Calculated properties

compound	symmetry	system	theory	remark	result
hafnon (hafnium silicate)	-	Hf-site In	HSE06	this charge state isn't settled	distance between In and its nearest neighbor O in the +1 charge state 2.07 Å; off-centre displacement of the In atom at charge +1 0.26 Å; distance between In and its nearest neighbor O in the -1 charge state 2.15 Å; off-centre displacement of the In atom at charge -1 0.00 Å; distance between In and its nearest neighbor O in the -3 charge state 2.15 Å; off-centre displacement of the In atom at charge -3 0.16 Å
ZrO2	P42/nmc	In on Zr's site	r2SCAN	this charge state isn't settled	distance between In and its nearest neighbor O in the +1 charge state 2.10 Å; off-centre displacement of the In atom at charge +1 0.05 Å